Within r²SCAN+rVV10//rev-vdW-DF2, the reaction Co(acac)2* + H* → Co(acac)* + Hacac* on Si-terminated CoSi2(111) (Hacac: acetylacetone (enol), acac: acetylacetonate) (remark: this method puts whole depositions too far uphill) is found to have a surface reaction energy ΔE, each adsorbate in its own cell of -0.01 eV.
the reaction Ni(CH3CH(CH3)NC(CH3)NC(CH3)CH3)* → Ni* + CH3CH(CH3)NC(CH3)NC(CH3)CH3* on Ni-terminated δ-Ni2Si(100) (axes b < a < c) was studied in optB88-vdW//rev-vdW-DF2 (remark: this method puts whole depositions too far uphill), where its surface reaction energy ΔE, each adsorbate in its own cell equals 0.09 eV.
Within rev-vdW-DF2//r²SCAN+rVV10, the reaction AlMe3 → AlMe2* + Me* (AlMe3 = trimethylaluminium) at a full inhibitor layer of aniline (bound by aniline → C6H6N* + ½ H2; 1.9 per nm²) on clean (0001) surface of ruthenium (1.57 nm² supercell) (remark: not checked against measurements) is found to have a ΔE, separated reactants → adsorbed products of -1.38 eV.
Within optB88-vdW//rev-vdW-DF2, the elementary step MoO(OH)Br2* + * → MoOBr2* + OH* on Mo(110) (remark: this method puts whole depositions too far uphill) is found to have a surface reaction energy ΔE, each adsorbate in its own cell of -0.01 eV.